According to r2SCAN+rVV10, hexagonal ordered Mg0.8Hg0.2O (space group P63/mmc, no. 194) has an enthalpy of formation of -2.38 eV/atom.
According to DFT-r2SCAN, a (112) slab of tetragonal TiNbMn4Sb2 (space group P4/mmm, no. 123) has a γ_surf of 0.95 J/m^2.
At the DFT-r2SCAN level, trigonal La2Pd12Si7 (space group P-3, no. 147) shows an enthalpy of formation of -0.81 eV/atom.
According to r2SCAN+U, alpha-Fe2O3 (space group R-3c) has a ρ of 5.23 g/cm3. In experiments on Fe2O3 (R-3c), the density is 5.25 g/cm³ (288 to 293 K).
At the DFT-r2SCAN level, TiMoN2 (space group P63/mmc) shows a bulk modulus B of 323 GPa.
According to r2SCAN+rVV10, orthorhombic GeBPO5 (space group Pmmn, no. 59) has a ρ of 2.71 g/cm3, a ΔE vs. competing phases of 278 meV/atom and a cohesive energy Ec of 5.49 eV/atom.
According to DFT-r2SCAN, tetragonal Sc2TaOs5B2 (space group P4/mbm, no. 127) has an enthalpy of formation of -0.52 eV/atom.
According to DFT-r2SCAN, cubic BaVO3 (space group Pm-3m, no. 221) has a largest atomic magnetic moment of 0.87 Bohr magnetons, a saturation magnetization of 0.19 T, an abs(P(EF)) of 100 % and an E(lowest non-FM order) − E(FM) of 13 meV per magnetic atom.
According to DFT-r2SCAN, monoclinic VWSn2 (space group P2/c, no. 13) has a largest atomic magnetic moment of 1.51 Bohr magnetons, a saturation magnetization of 0.00 T and an abs(P(EF)) of 0.00 %.
According to DFT-r2SCAN, Ca10(PO4)6S (space group P-3) has a bulk modulus B of 90 GPa.
At the DFT-r2SCAN level, monoclinic Mg2Ga2O5 (space group P21/m, no. 11) shows a ρ of 4.96 g/cm3, a ΔE vs. competing phases of 27 meV/atom and a cohesive energy Ec of 5.08 eV/atom.
According to r2SCAN+rVV10, Ta2S5 (space group P21/m) has a magnetization M of 0.00 μB per atom.
According to DFT-r2SCAN, orthorhombic Ni2Pd6B (space group Pmmm, no. 47) has a bulk modulus B of 182 GPa.
At the r2SCAN+rVV10 level, Cr2InAs3 (space group P3) (remark: the magnetic order is undecided) shows a largest atomic magnetic moment of 3.05 Bohr magnetons, a saturation magnetization of 0.20 T, an abs(P(EF)) of 16 % and an E(lowest non-FM order) − E(FM) of -16 meV per magnetic atom.
According to DFT-r2SCAN, MgAl2RuO6 (space group R-3) has a magnetization M of 0.00 μB per atom.
According to DFT-HSE06, wurtzite MnO (space group P63mc) has a magnetization M of 0.00 μB per atom.